Simulation summary

compound & system & functional & remark & total electron-impact ionization cross section at 10 eV [Å²] & total electron-impact ionization cross section at 12 eV [Å²] & total electron-impact ionization cross section at 15 eV [Å²] & total electron-impact ionization cross section at 20 eV [Å²] & total electron-impact ionization cross section at 30 eV [Å²] & total electron-impact ionization cross section at 50 eV [Å²] \\
\hline
gaseous Re(O)H & name: hydridooxorhenium & binary-encounter-Bethe (BEB) theory on Hartree-Fock orbitals with an ωB97M-V threshold & not checked against measurements; Hartree-Fock's electronic state may differ from DFT's; a ground state's spin is unsure & 0.124 & 0.501 & 1.27 & 2.85 & 4.92 & 6.48 \\
gaseous WOBr3 & name: tribromooxotungsten & binary-encounter-Bethe (BEB) theory on Hartree-Fock orbitals with an ωB97M-V threshold & not checked against measurements; Hartree-Fock's electronic state may differ from DFT's & 0.159 & 0.417 & 2.28 & 6.33 & 11.4 & 15.3 \\
gaseous SiH2 & name: silylene & binary-encounter-Bethe (BEB) theory on Hartree-Fock orbitals with an ωB97M-V threshold & not checked against measurements & 0.140 & 0.649 & 1.56 & 2.79 & 4.23 & 4.89 \\
gaseous SeCl(OiPr) & name: chloro(isopropoxo)selenium & binary-encounter-Bethe (BEB) theory on Hartree-Fock orbitals with an ωB97M-V threshold & not checked against measurements & 0.262 & 0.694 & 1.98 & 5.43 & 10.5 & 14.9 \\
gaseous InO(OH) & name: hydroxooxoindium & binary-encounter-Bethe (BEB) theory on Hartree-Fock orbitals with an ωB97M-V threshold & not checked against measurements & 0.134 & 0.603 & 1.44 & 2.90 & 4.89 & 6.97 \\
gaseous WH3 & name: tungsten trihydride & binary-encounter-Bethe (BEB) theory on Hartree-Fock orbitals with an ωB97M-V threshold & not checked against measurements; Hartree-Fock's electronic state may differ from DFT's & 0.123 & 0.451 & 1.74 & 3.65 & 5.75 & 6.95 \\
gaseous SnHCl2 & name: dichlorohydridotin & binary-encounter-Bethe (BEB) theory on Hartree-Fock orbitals with an ωB97M-V threshold & not checked against measurements & 0.0922 & 0.329 & 1.65 & 4.38 & 7.76 & 10.1 \\
gaseous WOF2 & name: difluorooxotungsten & binary-encounter-Bethe (BEB) theory on Hartree-Fock orbitals with an ωB97M-V threshold & not checked against measurements; Hartree-Fock's electronic state may differ from DFT's & 0.0727 & 0.357 & 0.746 & 1.76 & 3.92 & 6.03 \\
gaseous Rh(CO)2 & name: dicarbonylrhodium & binary-encounter-Bethe (BEB) theory on Hartree-Fock orbitals with an ωB97M-V threshold & not checked against measurements; its ionization threshold is unsure; Hartree-Fock's electronic state may differ from DFT's & 0.298 & 0.939 & 2.03 & 3.86 & 7.11 & 10.0 \\
gaseous AlMe2(SH) & name: dimethyl(sulfanyl)aluminium & binary-encounter-Bethe (BEB) theory on Hartree-Fock orbitals with an ωB97M-V threshold & not checked against measurements & 0.0356 & 0.662 & 2.07 & 5.41 & 9.57 & 12.6 \\
gaseous GeHI3 & name: triiodogermane & binary-encounter-Bethe (BEB) theory on Hartree-Fock orbitals with an ωB97M-V threshold & not checked against measurements & 0.0916 & 1.74 & 5.37 & 10.3 & 15.8 & 18.7 \\
gaseous Zr(SiH3)(OMe)3 & name: trimethoxo(silyl)zirconium & binary-encounter-Bethe (BEB) theory on Hartree-Fock orbitals with an ωB97M-V threshold & not checked against measurements; Hartree-Fock's electronic state may differ from DFT's & 0.427 & 0.969 & 3.21 & 7.44 & 14.1 & 19.7 \\
gaseous Mo(NtBu)Cl2 & name: (tert-butylimido)dichloromolybdenum & binary-encounter-Bethe (BEB) theory on Hartree-Fock orbitals with an ωB97M-V threshold & not checked against measurements; Hartree-Fock's electronic state may differ from DFT's & 0.146 & 0.462 & 2.42 & 7.37 & 14.5 & 20.5 \\
gaseous GeCl3(acac) & name: (acetylacetonato)trichlorogermane & binary-encounter-Bethe (BEB) theory on Hartree-Fock orbitals with an ωB97M-V threshold & not checked against measurements & 0.0362 & 0.414 & 2.57 & 7.66 & 15.6 & 22.8 \\
gaseous BMe3(NCMe) & name: (acetonitrile)trimethylboron & binary-encounter-Bethe (BEB) theory on Hartree-Fock orbitals with an ωB97M-V threshold & not checked against measurements & 0.229 & 0.876 & 2.52 & 6.43 & 12.2 & 16.9 \\
gaseous MnH(CO)4 & name: tetracarbonylhydridomanganese & binary-encounter-Bethe (BEB) theory on Hartree-Fock orbitals with an ωB97M-V threshold & not checked against measurements; Hartree-Fock's electronic state may differ from DFT's & 0.356 & 0.879 & 1.72 & 3.49 & 7.77 & 12.1 \\
gaseous BHF & name: fluorohydridoboron & binary-encounter-Bethe (BEB) theory on Hartree-Fock orbitals with an ωB97M-V threshold & not checked against measurements & 0.0791 & 0.253 & 0.477 & 0.929 & 1.92 & 2.83 \\
gaseous SiH3(tBu) & name: (tert-butyl)silane & binary-encounter-Bethe (BEB) theory on Hartree-Fock orbitals with an ωB97M-V threshold & not checked against measurements & 0.00649 & 0.297 & 1.54 & 4.94 & 10.0 & 14.1 \\
gaseous MoOS & name: oxosulfidomolybdenum & binary-encounter-Bethe (BEB) theory on Hartree-Fock orbitals with an ωB97M-V threshold & not checked against measurements; Hartree-Fock's electronic state may differ from DFT's & 0.294 & 0.824 & 2.09 & 4.30 & 7.04 & 9.08 \\
gaseous InMe2(NH2) & name: amidodimethylindium & binary-encounter-Bethe (BEB) theory on Hartree-Fock orbitals with an ωB97M-V threshold & not checked against measurements & 0.412 & 1.17 & 2.42 & 5.33 & 9.18 & 12.5 \\
gaseous GaH2(NEtMe) & name: (ethylmethylamido)dihydridogallium & binary-encounter-Bethe (BEB) theory on Hartree-Fock orbitals with an ωB97M-V threshold & not checked against measurements & 0.322 & 0.726 & 1.99 & 5.04 & 9.52 & 13.3 \\
gaseous AlMe2(tBu) & name: (tert-butyl)dimethylaluminium & binary-encounter-Bethe (BEB) theory on Hartree-Fock orbitals with an ωB97M-V threshold & not checked against measurements & 0.297 & 0.856 & 2.54 & 7.24 & 13.8 & 19.1 \\
gaseous GeMe(OMe) & name: methoxo(methyl)germanium & binary-encounter-Bethe (BEB) theory on Hartree-Fock orbitals with an ωB97M-V threshold & not checked against measurements & 0.331 & 0.799 & 1.81 & 4.14 & 7.54 & 10.2 \\
gaseous BCl2(StBu) & name: (tert-butanethiolato)dichloroborane & binary-encounter-Bethe (BEB) theory on Hartree-Fock orbitals with an ωB97M-V threshold & not checked against measurements & 0.0735 & 0.485 & 2.28 & 7.08 & 14.1 & 19.9 \\
gaseous AsH(SiH3) & name: hydrido(silyl)arsenic & binary-encounter-Bethe (BEB) theory on Hartree-Fock orbitals with an ωB97M-V threshold & not checked against measurements & 0.148 & 0.781 & 2.24 & 4.57 & 7.43 & 9.01 \\
gaseous AlCl2(Me-amd) & name: dichloro(N,N'-dimethylacetamidinato)aluminium & binary-encounter-Bethe (BEB) theory on Hartree-Fock orbitals with an ωB97M-V threshold & not checked against measurements & 0.198 & 0.590 & 2.68 & 7.35 & 14.4 & 20.5 \\
gaseous InI & name: indium monoiodide & binary-encounter-Bethe (BEB) theory on Hartree-Fock orbitals with an ωB97M-V threshold & not checked against measurements & 0.460 & 1.88 & 3.92 & 6.33 & 8.69 & 10.0 \\
gaseous Ir(OAc)3 & name: tris(acetato)iridium & binary-encounter-Bethe (BEB) theory on Hartree-Fock orbitals with an ωB97M-V threshold & not checked against measurements; Hartree-Fock's electronic state may differ from DFT's & 0.228 & 0.550 & 1.83 & 6.16 & 14.3 & 22.2 \\
gaseous B(NH2)3 & name: triaminoborane & binary-encounter-Bethe (BEB) theory on Hartree-Fock orbitals with an ωB97M-V threshold & not checked against measurements & 0.242 & 0.807 & 1.69 & 3.49 & 6.44 & 9.07 \\
gaseous InH2(OiPr) & name: dihydrido(isopropoxo)indium & binary-encounter-Bethe (BEB) theory on Hartree-Fock orbitals with an ωB97M-V threshold & not checked against measurements & 0.153 & 0.685 & 2.04 & 5.20 & 9.71 & 13.7 \\
gaseous TaOF & name: fluorooxotantalum & binary-encounter-Bethe (BEB) theory on Hartree-Fock orbitals with an ωB97M-V threshold & not checked against measurements; Hartree-Fock's electronic state may differ from DFT's; spin-contaminated & 0.399 & 0.860 & 1.54 & 2.85 & 4.77 & 6.32 \\
gaseous AsH(OH) & name: hydrido(hydroxo)arsenic & binary-encounter-Bethe (BEB) theory on Hartree-Fock orbitals with an ωB97M-V threshold & not checked against measurements & 0.213 & 0.569 & 1.27 & 2.56 & 4.35 & 5.71 \\